DFT results

- rutile GeO2, interstitial Ti diffusion, path: the lowest for long-range travel along one line, charge +2: HSE06 (remark: not checked against measurements) ΔP_min, lowest principal value of the transition-state elastic dipole tensor less the orientational average of the ground-state one (P > 0 for expansion) -23.1 eV, middle principal value of the elastic dipole difference between the transition state and the orientational average of the ground state, positive for expansion -15.1 eV, largest principal value of the saddle-point elastic dipole tensor relative to the orientationally averaged ground-state dipole tensor (positive for lattice expansion) 4.9 eV
- monoclinic ZrO2 (P2_1/c), interstitial Mn diffusion, path: the lowest for long-range travel along one line, charge +2: PBEsol (remark: a change of spin could lower the barrier; a rival form or path lies close; the supercell may bias an open shell's anisotropy; not checked against measurements) ΔP_min, lowest principal value of the transition-state elastic dipole tensor less the orientational average of the ground-state one (P > 0 for expansion) 1.8 eV, middle principal value of the elastic dipole difference between the transition state and the orientational average of the ground state, positive for expansion 3.9 eV, largest principal value of the saddle-point elastic dipole tensor relative to the orientationally averaged ground-state dipole tensor (positive for lattice expansion) 11.2 eV